Crystal; System; Theory; Remark; Result
Sn(NMe2)4 adsorbed on α-cristobalite SiO2(101) with 4.9 Si-CH3 per nm²; adsorbed without dissociation, 0.61/nm²; HSE06-D3//r2SCAN+rVV10; "not checked against measurements; at best metastable, as a reacted form is lower in r2SCAN+rVV10"; adsorption energy (negative if bound) -0.61 eV
HCl adsorbed on F-terminated Si(100)-(2×1) with one F per dimer atom; adsorbed without dissociation, 0.85/nm²; rev-vdW-DF2//r2SCAN+rVV10; not checked against measurements; adsorption energy (negative if bound) -0.19 eV
(2,4-dimethylpentadienyl)(ethylcyclopentadienyl)ruthenium adsorbed on TiN(111), with a full layer of O in the places of the next N, and H on one O in three; adsorbed without dissociation, 1.08/nm²; vdW-DF2; "not checked against measurements; an idealized termination"; adsorption energy (negative if bound) -1.11 eV
SiH₂Cl₂* on Mo(321); -; RPBE//rev-vdW-DF2; "the same calculation in rev-vdW-DF2 missed its lab check; some starts fell apart, so it may be short-lived"; "adsorption energy (negative if bound) 0.06 eV; formation energy (against HCl(g), SiH4(g) and H2(g)) -1.36 eV"
H₂ adsorbed on hydroxylated monoclinic HfO₂(1̄11) with 2.3 × 10¹⁴ terminal and 2.3 × 10¹⁴ bridging OH per cm²; adsorbed without dissociation, 0.76/nm²; r2SCAN+rVV10; not checked against measurements; adsorption energy (negative if bound) -0.20 eV
H2S adsorbed on fluorinated α-Al2O3(0001), with 5.1 terminal F and 5.1 bridging F per nm²; coverage 0.73 per nm², intact; RPBE-D3//r2SCAN+rVV10; not checked against measurements; adsorption energy (negative if bound) -0.53 eV
Al/Ni-terminated NiAl(110) with adsorbed CH₃C(CH₂)NH₂; -; optB88-vdW//rev-vdW-DF2; the same calculation in rev-vdW-DF2 missed its lab check; "adsorption energy (negative if bound) -0.97 eV; formation energy (against CH4(g), NH3(g) and H2(g)) 2.25 eV"
SiH3N(C(CH3)(NCH3))(CH3) adsorbed on Si-terminated CoSi2(111); -; RPBE//rev-vdW-DF2; the same calculation in rev-vdW-DF2 missed its lab check; "adsorption energy (negative if bound) 0.32 eV; formation energy (against CH4(g), NH3(g), SiH4(g) and H2(g)) 5.59 eV"
VCl₄/Cu(111), clean surface; adsorbed without dissociation, 1.14/nm²; rev-vdW-DF2; the same calculation in r2SCAN+rVV10 missed its lab check; adsorption energy (negative if bound) -1.63 eV
acetone adsorbed on bare Ge(100), with buckled dimers (p(2×2)); adsorbed without dissociation, 0.78/nm²; r2SCAN+rVV10; this method missed its lab check; adsorption energy (negative if bound) -1.06 eV
Ru(tmm)(CO)3 adsorbed on Ru(0001); tmm: trimethylenemethane; RPBE//rev-vdW-DF2; "the same calculation in rev-vdW-DF2 missed its lab check; some starts fell apart, so it may be short-lived"; "adsorption energy (negative if bound) -1.07 eV; formation energy (against Ru(s), CH4(g), H2O(g) and H2(g)) 9.73 eV"